r2SCAN with HSE06 band edges gives V3Rh/GaAs (110) (remark: this method failed its lab check) an E_c − E_F at the interface of 0.55 eV and an E_F − E_v at the interface of 0.68 eV.
r2SCAN+rVV10 with HSE06 band edges predicts that P63/mmc Be(0001) on Pm-3m RbHgF3(110) (remark: this method failed a lab check: a barrier's change between two metals on one substrate) has an E_c − E_F at the interface of 0.10 eV and an E_F − E_v at the interface of 2.13 eV.
r2SCAN+rVV10 with HSE06 band edges predicts that a film of Pt5Se4 (001) (P21/c) on Ag2BaSnS4 (001) (I222) (remark: this method failed a lab check: a barrier's change between two metals on one substrate) has an E_c − E_F at the interface of 0.89 eV and an E_F − E_v at the interface of 0.43 eV.
r2SCAN with HSE06 band edges predicts that LaIr2 on AlGaN2(10-10) (remark: this method failed its lab check) has an E_c − E_F at the interface of 2.55 eV and an E_F − E_v at the interface of 1.63 eV.
r2SCAN+rVV10 with HSE06 band edges gives a film of Ag3Sn (100) (Pmmn) on ZnSiO3 (100) (C2/c) (remark: this method failed a lab check: a barrier's change between two metals on one substrate) an E_c − E_F at the interface of 2.33 eV and an E_F − E_v at the interface of 3.22 eV.
r2SCAN with HSE06 band edges predicts that TaSi2/InAlAs2 (110) (remark: this method failed a lab check: a barrier's change between two contacts on one III–V crystal; this method failed a lab check: a barrier's change between two nitrides or other such compounds on Si or Ge) has an E_c − E_F at the interface of 0.44 eV and an E_F − E_v at the interface of 0.92 eV.
r2SCAN+rVV10 with HSE06 band edges gives a film of IrGe (001) (Pnma) on Ge2ON2 (110) (Cmc21) (remark: this method failed a lab check: a barrier's change between two metals on one substrate) an E_c − E_F at the interface of 1.82 eV and an E_F − E_v at the interface of 2.64 eV.
r2SCAN+rVV10 with HSE06 band edges gives Pm-3m CoAl(110) on Pnma Sb2S3(100) (remark: this method failed a lab check: a barrier's change between two metals on one substrate) an E_c − E_F at the interface of 0.76 eV and an E_F − E_v at the interface of 1.03 eV.
r2SCAN+rVV10 with HSE06 band edges predicts that a film of Ta5Ge3 (110) (I4/mcm) on AlSb (110) (F-43m) (remark: this method failed a lab check: a barrier's change between two metals on one substrate) has an E_c − E_F at the interface of 0.92 eV and an E_F − E_v at the interface of 0.63 eV.
r2SCAN+rVV10 with HSE06 band edges predicts that a film of Cr3C2 (001) (Pnma) on Rb2Se3 (010) (Cmc21) (remark: this method failed a lab check: a barrier's change between two metals on one substrate) has an E_c − E_F at the interface of 0.39 eV and an E_F − E_v at the interface of 1.15 eV.
r2SCAN+rVV10 with HSE06 band edges gives a film of Y2C (0001) (R-3m) on InSe (0001) (R3m) (remark: this method failed a lab check: a barrier's change between two metals on one substrate) an E_c − E_F at the interface of -0.22 eV and an E_F − E_v at the interface of 1.34 eV.
r2SCAN+rVV10 with HSE06 band edges predicts that a film of Ti3AlN (111) (Pm-3m) on Ba5Ta4O15 (0001) (P-3m1) (remark: this method failed a lab check: a barrier's change between two metals on one substrate) has an E_c − E_F at the interface of 0.40 eV and an E_F − E_v at the interface of 3.95 eV.
r2SCAN+rVV10 with HSE06 band edges predicts that a film of MoO2 (100) (P42/mnm) on SiGe (110) (F-43m) (remark: this method failed a lab check: a barrier's change between two metals on one substrate) has an E_c − E_F at the interface of 0.42 eV and an E_F − E_v at the interface of 0.59 eV.
r2SCAN+rVV10 with HSE06 band edges predicts that TiN (001) bonded to BaO-terminated cubic perovskite-type BaTiO3 (001) (remark: the interface didn't stay intact) has an E_c − E_F at the interface of 0.25 eV.
r2SCAN+rVV10 with HSE06 band edges predicts that a film of Bi (01-12) (R-3m) on CaZnF4 (101) (I41/a) (remark: this method failed a lab check: a barrier's change between two metals on one substrate) has an E_c − E_F at the interface of 2.60 eV and an E_F − E_v at the interface of 5.22 eV.
r2SCAN with HSE06 band edges gives Ti2Cu3/InGaAs2 (110) (remark: this method failed its lab check) an E_c − E_F at the interface of -0.37 eV and an E_F − E_v at the interface of 0.89 eV.